First-principles data

Calculations on MoTi (Cmmm, No. 65) (+1% uniaxial strain along [001]) with EAM (force field) (remark: doubtful: it relaxed to a cell whose proportions differ from the given one's by over 8%) yield a strain-induced change in total energy of 1.133 meV/atom and a uniaxial normal stress (compression negative) of 2.200 GPa.
With DFT (PBEsol), we obtain for InRu$_{6}$La$_{2}$Si$_{3}$ (Pmm2, No. 25) (-1.5% uniaxial strain along [001]) (remark: doubtful) a strain-induced change in total energy of 1.418 meV/atom.
Calculations on TiW2MoS8 (P3m1) (-1.5% uniaxial strain along [11-20]) with GFN1-xTB (tight binding) yield a strain-induced change in total energy of 1.965 meV/atom and a uniaxial normal stress (compression negative) of -2.534 GPa.
With DFT (PBEsol), we obtain for CoNiSi4 (P4/mmm) (-3% biaxial strain in the (001) plane) (remark: doubtful) a strain-induced change in total energy of 16.42 meV/atom.
With EAM (force field), we obtain for AuNi (C2/m, No. 12) (-2% biaxial strain in the (100) plane) a strain-induced change in total energy of 9.016 meV/atom and an average in-plane stress (tensile positive) of -5.382 GPa.
With SevenNet-0 (machine-learned potential), we obtain for LaCa$_{7}$ (P$\bar{6}$m2, No. 187) (-3% biaxial strain in the (0001) plane, other dimensions held) a strain-induced change in total energy of 10.06 meV/atom and an average in-plane stress (tensile positive) of -1.365 GPa.
Calculations on Ge9SnSi2 (Cm) (+3% uniaxial strain along [010]) with optB88-vdW yield a strain-induced change in total energy of 7.117 meV/atom and a uniaxial normal stress (compression negative) of 3.043 GPa.
With PET-OMAD-S+D3(BJ) (machine-learned potential), we obtain for Li3N (P6/mmm) (-0.5% biaxial strain in the (0001) plane) a strain-induced change in total energy of 0.279 meV/atom and an average in-plane stress (tensile positive) of -0.904 GPa.
Calculations on yttrium chloride (P6$_{3}$/m, No. 176) (-0.8% uniaxial strain along [0001]) with DFT (r2SCAN) yield a strain-induced change in total energy of -0.012 meV/atom and a uniaxial normal stress (compression negative) of -0.207 GPa.
Calculations on trigonal Ga₄S₂SeTe (P3m1) (biaxial ε∥ = +1.5%, (0001) plane) with rVV10 yield a strain-induced change in total energy of 3.396 meV/atom and an average in-plane stress (tensile positive) of 1.386 GPa.
With rigid-ion Morse (force field), we obtain for rhombohedral barium titanate (-3% uniaxial strain along [0001]) (remark: doubtful) a strain-induced change in total energy of 11.59 meV/atom and a uniaxial normal stress (compression negative) of -9.677 GPa.
With DFT (PBEsol), we obtain for ordered Ge$_{0.4}$Si$_{0.6}$ (R3m, No. 160) (+3% biaxial strain in the (0001) plane) a strain-induced change in total energy of 22.18 meV/atom and an average in-plane stress (tensile positive) of 5.374 GPa.
Calculations on shandite Pb$_{2}$Ni$_{3}$S$_{2}$ (+1% biaxial strain in the (0001) plane) with vdW-DF2 yield a strain-induced change in total energy of 0.676 meV/atom and an average in-plane stress (tensile positive) of 0.581 GPa.
Calculations on PtAgCu4 (Pm) (+1% biaxial strain in the (001) plane) with MACE-MPA-0 (machine-learned potential) yield a strain-induced change in total energy of 2.055 meV/atom and an average in-plane stress (tensile positive) of 2.349 GPa.
With DFT (PBE), we obtain for ordered W$_{0.75}$Mo$_{0.25}$O$_{3}$ (Pmm2, No. 25) (+1.5% biaxial strain in the (001) plane) a strain-induced change in total energy of 7.973 meV/atom and an average in-plane stress (tensile positive) of 6.186 GPa.
With DFT (PBE), we obtain for Sc$_{2}$YN$_{3}$ (C2/m, No. 12) (+2% biaxial strain in the (100) plane) a strain-induced change in total energy of 12.21 meV/atom and an average in-plane stress (tensile positive) of 7.833 GPa.
With Stillinger-Weber (force field), we obtain for ordered Hg$_{0.5}$Zn$_{0.5}$Te (P$\bar{4}$m2, No. 115) (-3% uniaxial strain along [001]) a strain-induced change in total energy of 3.287 meV/atom and a uniaxial normal stress (compression negative) of -1.114 GPa.
Calculations on Cd3Br4Cl2 (P-1) (-2.4% biaxial strain in the (100) plane) with MACE-MPA-0+D3(BJ) (machine-learned potential) yield a strain-induced change in total energy of 6.022 meV/atom and an average in-plane stress (tensile positive) of -1.520 GPa.
Calculations on InGaPSb (R3m, No. 160) (+0.8% uniaxial strain along [0001]) with PET-MAD-S 1.6 (machine-learned potential) yield a strain-induced change in total energy of 0.553 meV/atom and a uniaxial normal stress (compression negative) of 0.803 GPa.
Calculations on boron nitride (P$\bar{6}$m2, No. 187) (+0.5% uniaxial strain along [11-20]) with GFN1-xTB (tight binding) yield a strain-induced change in total energy of 0.550 meV/atom and a uniaxial normal stress (compression negative) of 3.807 GPa.
Calculations on AlBN$_{2}$ (P3m1, No. 156) (-4.5% biaxial strain in the (0001) plane, other dimensions held) with PET-MAD-S 1.6 (machine-learned potential) yield a strain-induced change in total energy of 75.39 meV/atom and an average in-plane stress (tensile positive) of -36.38 GPa.
With PET-OMAD-S+D3(BJ) (machine-learned potential), we obtain for tetragonal barium peroxide (+5.4% shear strain between [001] and [100]) a strain-induced change in total energy of 4.072 meV/atom and a shear stress of 1.532 GPa.
With SevenNet-l3i5+D3(BJ) (machine-learned potential), we obtain for YSc5In2N8 (R3m) (+4.5% uniaxial strain along [11-20], other dimensions held) a strain-induced change in total energy of 24.41 meV/atom and a uniaxial normal stress (compression negative) of 13.82 GPa.
With DFT (PBE), we obtain for Ga8N5P3 (P3m1) (+3% biaxial strain in the (0001) plane) a strain-induced change in total energy of 17.14 meV/atom and an average in-plane stress (tensile positive) of 5.979 GPa.